DFT results

Compound  Symmetry  System  Theory  Remark  E_form [eV]
ordered Cd0.875Hg0.125S  P3m1, trigonal  V_Cd (q = 0) center (site 4 of 7), 48-atom supercell, referenced to the pure elements  r²SCAN+rVV10  -  4.64
cubic Laves phase YbRh2  -  Rh_Yb (q = 0) center, Yb-rich environment, 24 atoms per supercell  r2SCAN  doubtful: it includes the strain energy of another functional's geometry  4.50